First-principles data

According to r2SCAN+rVV10, In_Ge (site 2 of 2) in Ge₂Bi₂Te₅ (space group No. 160) (1 in every 8 substituted) has a net spin magnetization integrated over the cell of 0.917 μB and a maximum local spin moment of 0.106 μB.
At the HSE06 level, t-Na₃SbS₄ shows a formation enthalpy of -0.87 eV/atom.
At the HISS level, PtAu5Sn6Sb6 (space group P1) (far pair) (remark: doubtful) shows a D(E) averaged from about 0.4 eV below to about 0.4 eV above EF of 0.404 states/eV per atom.
According to r2SCAN, the (010) surface of CoNiAs (space group Pnma) (3.5 Å film) has a work function Φ of 4.45 eV.
According to r2SCAN, Si substituting for Al in LaAg3Al2 (space group P6/mmm) (1 in 12) has a D(E) averaged from about 0.4 eV below to about 0.4 eV above EF of 0.530 states/eV per atom.
According to r2SCAN+rVV10, the (001) BiGaO₃ surface (space group No. 14) (slab thickness = 7.5 Å) has an E_vac − E_CBM of 2.52 eV.
At the r2SCAN level, the (10-10) Y₃RhPd₂Sn₃ surface (space group No. 189) (slab thickness = 13.0 Å) shows a D(E) averaged from about 0.2 eV below to about 0.2 eV above EF of 0.506 states/eV per atom.
According to BEEF-vdW, the (100) Ti₂NbGe₂ surface (space group No. 127) (slab thickness = 6.8 Å) has a work function Φ of 4.25 eV.
According to GAM, the (100) surface of Ni2AuZn (space group Pmmn) (10.6 Å film) (remark: doubtful: it includes the strain energy of another functional's geometry) has a surface energy γ of 1.22 J/m^2.
At the PBEsol level, W substituting for V in AlB2-type VB2 (space group P6/mmm) (25% W) shows a D(E) averaged from about 0.4 eV below to about 0.4 eV above EF of 0.416 states/eV per atom.
At the vdW-DF-cx level, P substituting for Se (site 1 of 3) in Hg5ZnS3Se3 (space group P3m1) (1 in 9) (remark: doubtful: it includes the strain energy of another functional's geometry) shows a ΔE_sub of 0.89 eV.
At the HSE12 level, V_Y⁰ (next to 6 S) in Y₃SeS₂ (space group No. 164) (calculated in a cell of 24 atoms) shows a D(E) averaged from about 0.4 eV below to about 0.4 eV above EF of 0.330 states/eV per atom.
According to PBEsol, Ca₄Zn₂N₂BiSb (space group No. 6) has a G_VRH of 31.05 GPa, a Hill-averaged Young's modulus of 78.01 GPa, a highest zone-center phonon frequency of the computed cell of 636.0 cm⁻¹, an E_mix (ref. Ca₂ZnNBi and Ca₂ZnNSb, both P21/m) of 1.313 meV/atom, a Poisson's ratio (Hill) of 0.256 and a longitudinal wave velocity of the polycrystalline aggregate of 4.357 km/s.
At the PBEsol level, Na_Li (9-fold site) in LiP (space group No. 14) (1 in every 32 substituted) shows a ΔE_sub of 0.64 eV.
At the HSE06+D3(BJ) level, W substituting for Mo (site 1 of 2) in TaMo3Se6Te2 (space group P-6m2) (1 in 12) (remark: doubtful: the cells may differ in a second way, such as a distortion that only some of them made, so their differences needn't come from the stated change) shows a D(E) averaged from about 0.4 eV below to about 0.4 eV above EF of 0.182 states/eV per atom.
According to HISS, the (010) Y₆CuSe₃S₂ surface (space group No. 12) (slab thickness = 5.9 Å) has a calculated band-gap energy of 0.00 eV.